compound; space group; theory; result
MnMgSiO₅; P1̄, triclinic; r²SCAN+U; "electrons per atom (filled shells, Mn 3d) 4.8; band centre from the valence band top (filled shells, Mn 3d) -4.04 eV; electrons per atom (filled shells, Si 3p) 0.9; band centre from the valence band top (filled shells, Si 3p) -4.83 eV; electrons per atom (filled shells, O 2p) 5.1; band centre from the valence band top (filled shells, O 2p) -3.10 eV"
RhAgS₂; P6₃/mmc, hexagonal; r²SCAN; "electrons per atom (filled shells, Ag 4d) 9.8; band centre from the valence band top (filled shells, Ag 4d) -3.74 eV; electrons per atom (filled shells, Rh 4d) 7.8; band centre from the valence band top (filled shells, Rh 4d) -2.43 eV; electrons per atom (filled shells, S 3p) 4.5; band centre from the valence band top (filled shells, S 3p) -3.56 eV"
AmK₅O₅; C2/m, monoclinic; r²SCAN; "electrons per atom (filled shells, K 3p) 5.9; band centre from the valence band top (filled shells, K 3p) -13.43 eV; electrons per atom (filled shells, Am 6d) 1.5; band centre from the valence band top (filled shells, Am 6d) -2.60 eV; electrons per atom (filled shells, Am 5f) 5.8; band centre from the valence band top (filled shells, Am 5f) -1.34 eV"
SnRhNi; P4/nmm, tetragonal; r²SCAN; "electrons per atom (filled shells, Sn 5p) 2.7; band centre from the Fermi level (filled shells, Sn 5p) -3.86 eV"
VPb₄Sb₃O₁₃; Cm, monoclinic; r²SCAN+U; "electrons per atom (filled shells, Pb 6s) 1.8; band centre from the valence band top (filled shells, Pb 6s) -7.13 eV; electrons per atom (filled shells, Pb 6p) 1.0; band centre from the valence band top (filled shells, Pb 6p) -4.77 eV; electrons per atom (filled shells, V 3d) 3.0; band centre from the valence band top (filled shells, V 3d) -2.19 eV"
ZnAg₂LiCl₆; P1, triclinic; r²SCAN; "electrons per atom (filled shells, Ag 4d) 9.7; band centre from the Fermi level (filled shells, Ag 4d) -2.65 eV; electrons per atom (filled shells, Zn 3d) 10; band centre from the Fermi level (filled shells, Zn 3d) -6.15 eV; electrons per atom (filled shells, Cl 3p) 5.6; band centre from the Fermi level (filled shells, Cl 3p) -2.63 eV"
NaGeO₅As; C2/c, monoclinic; r²SCAN; "electrons per atom (filled shells, As 4p) 1.2; band centre from the valence band top (filled shells, As 4p) -5.20 eV; electrons per atom (filled shells, O 2p) 5.0; band centre from the valence band top (filled shells, O 2p) -2.66 eV"
KDy(C₂O₄)(SO₄)·H₂O; P2₁/c, monoclinic; r²SCAN+rVV10; "electrons per atom (filled shells, K 3p) 6.0; band centre from the valence band top (filled shells, K 3p) -11.13 eV; electrons per atom (filled shells, Dy 5d) 1.2; band centre from the valence band top (filled shells, Dy 5d) -4.23 eV; electrons per atom (filled shells, H 1s) 0.4; band centre from the valence band top (filled shells, H 1s) -7.17 eV"
Ac₂SiO₇C; P1̄, triclinic; r²SCAN; "electrons per atom (filled shells, C 2p) 1.4; band centre from the valence band top (filled shells, C 2p) -6.05 eV; electrons per atom (filled shells, O 2p) 4.8; band centre from the valence band top (filled shells, O 2p) -2.44 eV"
GdNaP₄O₁₂; P2₁/c, monoclinic; r²SCAN; "electrons per atom (filled shells, Gd 5d) 1.1; band centre from the valence band top (filled shells, Gd 5d) -3.42 eV; electrons per atom (filled shells, Gd 4f) 7.0; band centre from the valence band top (filled shells, Gd 4f) -1.94 eV; electrons per atom (filled shells, P 3p) 1.1; band centre from the valence band top (filled shells, P 3p) -5.52 eV"
Ir₆Hf₂B; Fm3̄m, cubic; r²SCAN; "electrons per atom (filled shells, Hf 5d) 2.9; band centre from the Fermi level (filled shells, Hf 5d) -3.74 eV; electrons per atom (filled shells, Ir 5d) 7.9; band centre from the Fermi level (filled shells, Ir 5d) -3.67 eV; electrons per atom (filled shells, B 2p) 2.6; band centre from the Fermi level (filled shells, B 2p) -6.11 eV"
Ga₃Cu₂Ca₂; C2/m, monoclinic; r²SCAN; "electrons per atom (filled shells, Cu 3d) 9.7; band centre from the Fermi level (filled shells, Cu 3d) -3.58 eV; electrons per atom (filled shells, Ga 4s) 1.3; band centre from the Fermi level (filled shells, Ga 4s) -6.45 eV; electrons per atom (filled shells, Ga 4p) 2.8; band centre from the Fermi level (filled shells, Ga 4p) -2.90 eV"
CuPtNiHf; I4̄m2, tetragonal; r²SCAN; "electrons per atom (filled shells, Cu 3d) 9.7; band centre from the Fermi level (filled shells, Cu 3d) -3.25 eV"
NbMg₂N₃; C2/c, monoclinic; r²SCAN; "electrons per atom (filled shells, Nb 4d) 3.0; band centre from the valence band top (filled shells, Nb 4d) -3.67 eV; electrons per atom (filled shells, N 2p) 4.5; band centre from the valence band top (filled shells, N 2p) -2.56 eV"
PdSi₃As₂; P1, triclinic; r²SCAN; "electrons per atom (filled shells, As 4p) 3.5; band centre from the Fermi level (filled shells, As 4p) -3.85 eV"
C₈H₈BrNOTe; C2/c, monoclinic; r²SCAN+rVV10; "electrons per atom (filled shells, N 2p) 2.9; band centre from the valence band top (filled shells, N 2p) -4.54 eV; electrons per atom (filled shells, Te 5s) 1.8; band centre from the valence band top (filled shells, Te 5s) -10.17 eV; electrons per atom (filled shells, Te 5p) 3.2; band centre from the valence band top (filled shells, Te 5p) -2.37 eV"